Simulation summary

Formula, Symmetry, System, Theory, Energy in PBE above the mixture of its competing phases [meV per atom]
Pd2Cu2Zn3Sn, R-3m, compare: mixture, PBE against the same mixture, 54
BaAgH, Cmcm, compare: mixture, PBE against the same mixture, 65
ThC4, C2/m, compare: mixture, PBE against the same mixture, 88
GaAlCl4, I41/a, compare: mixture, PBE against the same mixture, -13
YNi2RhPt2, Cmmm, compare: mixture, PBE against the same mixture, 20